Within DFT-r2SCAN, ZrTa$_2$NbN$_4$ (Cmmm) (at 3 GPa) is found to have a volume of 10.9 Å³/atom.

CuGaI$_4$ (P2/m) (at 6 GPa) was studied in r2SCAN+D3(BJ), where its longest distance from Cu to its first shell of neighbours equals 2.732 Å and its change in volume equals -14.89 %.

Al5PAs4 (R3m) (+1% biaxial strain in the (0001) plane, other dimensions held) was studied in PET-OMat-S (machine-learned potential), where its energy relative to the unstrained cell equals 2.474 meV/atom and its mean in-plane stress, positive in tension equals 1.679 GPa.

TiCoNi$_2$Al$_2$ (Amm2) was studied in AM05, where its density of states within about 0.2 eV of the Fermi level equals 0.646 states/eV per atom.

Ti$_2$TaVC$_4$ (C2/m) was studied in SevenNet-l3i5 (machine-learned potential), where its energy of formation equals -0.75 eV/atom.

MgZnO$_2$ (P$\bar{4}$m2) (-1.6% (110) biaxial strain) was studied in PET-OMat-S (machine-learned potential), where its volume equals 12.2 Å³/atom.

Within DFT-PBE, Ca2ZnN2 (I4/mmm) (-2.4% uniaxial strain along [110]) (remark: doubtful) is found to have a mean electronic relative permittivity of 6.335 and a long-wavelength refractive index (mean over directions) of 2.517.

Within MACE-MPA-0+D3(BJ) (machine-learned potential), NaP2SbSe6 (C2) is found to have a shear modulus (Hill average) of 8.79 GPa, a Young's modulus (Hill average) of 23.56 GPa and a Poisson's ratio (Hill average) of 0.340.